Simulation summary

compound, symmetry, functional, result
HfMnGe, Pnma, r2SCAN+SOC, "orbital moments (spins along c, Hf) -0.017 μB; orbital moments (spins along c, Mn) 0.013 μB; orbital moments (spins along a, Hf) -0.012 μB; orbital moments (spins along a, Mn) 0.019 μB"
Mn₂Rh₃Ir₃, Pmmm, r2SCAN+SOC, "orbital moments (spins along c, Mn) 0.041 μB"
MnCo₄Al₃, Pmmm, r2SCAN+SOC, "orbital moments (spins along a, Mn) 0.018 μB; orbital moments (spins along b, Mn) 0.017 μB"
Mn₃GaC, Pm3̄m, r2SCAN+SOC, "orbital moments (spins along c, Mn) 0.007 μB; orbital moments (spins along c, Ga) -0.002 μB; orbital moments (spins along a, Mn) 0.009 μB; orbital moments (spins along a, Ga) -0.001 μB"